DFT results

1. the gas-phase reaction HfCpCl3 + SiH3NHSiH3 → Hf(N(SiH3)2)CpCl2 + HCl, second reactant: a molecular model of an imide bridge; surface modeled: silicon nitride: ωB97M-V//ωB97X-D3(BJ) (remark: not checked against measurements) activation enthalpy at 298 K (from separated reactants, singlet path) 67.8 kJ/mol
2. the gas-phase reaction SiCl(CH3)3 + Si(OSiH3)3 → Si(CH3)3 + SiCl(OSiH3)3, second reactant: a molecular model of an E′ centre, which is a threefold Si with an unpaired electron; surface modeled: silica: PW6B95-D3(BJ)//ωB97X-D3(BJ) (remark: not checked against measurements) activation enthalpy at 298 K (from separated reactants, doublet path) 44.5 kJ/mol
3. gas-phase reaction TiI4 + SiH4 → TiHI3 + SiH3I: CCSD(T)//PBE0-D3(BJ) (remark: not checked against measurements) activation enthalpy at 298 K (one step, from separated reactants) 110.6 kJ/mol
4. gas-phase reaction MoCp2H2 + NH3 → MoCp2H(NH2) + H2: r²SCAN-D4//PBE0-D3(BJ) (remark: not checked against measurements; the barrier from the reactants' complex may be much higher) activation enthalpy at 298 K (one step, from separated reactants) 236.8 kJ/mol
5. gas-phase reaction HfI4 + Si(OH)(OSiH3)3 → Hf(OH)I3 + SiI(OSiH3)3, second reactant: a molecular model of a lone silanol; surface modeled: silica: r²SCAN-D4//ωB97X-D3(BJ) (remark: not checked against measurements; another of the model's groups binds in the highest saddle, which may lie too low) activation enthalpy at 298 K (from separated reactants, singlet path) 35.2 kJ/mol
6. gas-phase reaction Ni(EtCp)2 → Ni(EtCp)(CH3) + cyclo[C(CH2)CHCHCHCH]: rev-vdW-DF2//PBE0-D3(BJ) (remark: the same calculation in ωB97M-V missed its lab check on main-group barriers; the saddle lies below the separated products; a bond opens before this saddle, over an unknown barrier) activation enthalpy at 298 K (one step) 230.3 kJ/mol
7. gas-phase reaction SiMe(NMe2)3 + HF → SiMeF(NMe2)2 + HNMe2: ωB97M(2)//PBE0-D3(BJ) (remark: not checked against measurements; the barrier from the reactants' complex may be much higher) activation enthalpy at 298 K (one step, from separated reactants) 18.4 kJ/mol
8. gas-phase reaction WO(NMe2)4 → W(O)H(NMe2)3 + MeN=CH2: ωB97M-V//PBE0-D3(BJ) (remark: not checked against measurements) activation enthalpy at 298 K (one step) 153.5 kJ/mol, Gibbs energy of activation at 298 K and 1 bar (one step) 160 kJ/mol, Gibbs energy of activation at 500 K and 1 bar (one step) 164 kJ/mol, Gibbs energy of activation at 700 K and 1 bar (one step) 167 kJ/mol
9. gas-phase reaction AlH3 + HF → AlH2F + H2: ωB97M(2)//PBE0-D3(BJ) (remark: not checked against measurements; the reactants first form a complex; the barrier from the reactants' complex may be much higher) activation enthalpy at 298 K (one step, from separated reactants) -31.5 kJ/mol
10. the gas-phase reaction GeH3(NMe2) → GeH2 + HNMe2: CCSD(T)//PBE0-D3(BJ) (remark: not checked against measurements) activation enthalpy at 298 K (one step) 216.1 kJ/mol
11. gas-phase ligand exchange Ru(C2H5)Cp(CO)2 + AlH3 → RuHCp(CO)2 + AlH2(C2H5): r²SCAN-D4//ωB97X-D3(BJ) (remark: not checked against measurements) activation enthalpy at 298 K (from separated reactants, singlet path) 88.0 kJ/mol
12. gas-phase reaction ZnF2 + NH3 → ZnF(NH2) + HF: CCSD(T)//PBE0-D3(BJ) (remark: not checked against measurements; the saddle lies below the separated products; the reactants first form a complex; the barrier from the reactants' complex may be much higher) activation enthalpy at 298 K (one step, from separated reactants) -17.1 kJ/mol